Calculated properties

r2SCAN+rVV10 predicts that In2Po2Te in R3m, no. 160 has a shear modulus of 10 GPa and a Young's modulus of 27 GPa. r2SCAN+rVV10 predicts that Sc2ZrC2Cl2 in R-3m, no. 166 has a shear modulus of 42 GPa and a Young's modulus of 104 GPa. r2SCAN predicts that α-Na2UO4 has a shear modulus of 36.9 GPa and a Young's modulus of 93 GPa. r2SCAN+U predicts that Ac2CoInO6 in Fm-3m (no spin) has a shear modulus of 96.8 GPa and a Young's modulus of 247 GPa.